DFT results

At the r²SCAN+rVV10 level, the neutral Ag vacancy in YAgTe2 (P-421m) shows a change in net magnetic moment per vacancy of 0.00 μ_B.